DFT results

[DFT-PBEsol] Nb6C2N (space group P312): formation energy = -0.74 eV per atom
[MACE-MPA-0 (machine-learned potential)] FeMgO2 (space group I41/amd) (remark: doubtful: it relaxed to a cell whose proportions differ from the given one's by over 8%): bulk modulus = 138 GPa